DFT results

monoclinic hafnia, substitutional Ta impurity at the Hf site neighboring a substitutional Ca impurity at the Hf site, charge -2, spin 1/2, about C1 symmetry, nucleus: Hf with 7 O at 2.04 to 2.24 Å, 3.58 Å from the atom with the most spin by DD-PBE0 on HSE06 geometries => N↑ − N↓ in the atom's Voronoi cell 0.003 electrons
4H-silicon carbide, substitutional N impurity at the C site neighboring a substitutional Mg impurity at the Si site, 4H polytype, charge +1, spin 1, on the hexagonal site of C and the quasi-cubic site of Si, about Cs symmetry, nucleus: Si with 4 C at 1.87 to 1.90 Å, 1.87 Å from the atom with the most spin, mean of 2 alike by HSE06 => N↑ − N↓ in the atom's Voronoi cell 0.008 electrons, PAW-sphere s spin population of the atom -0.003 electrons, atomic p spin population ρp (PAW sphere) -0.003 electrons, d-orbital spin population in the atom's PAW sphere 0.009 electrons